DFT results

According to PBEsol on HSE06 geometries, a pair made of Si on the Hf site and Sc on the Hf site in HfO2 (Pca21, orthorhombic) (charge 0, spin 1/2, about C1 symmetry) (remark: a lower, rearranged state exists; the electron may be partly the host's own) has a net spin on all the Hf atoms of -0.01 electrons, a net spin on all the O atoms of 1.02 electrons, a net spin on all the Sc atoms of 0.00 electrons and a net spin on all the Si atoms of -0.01 electrons.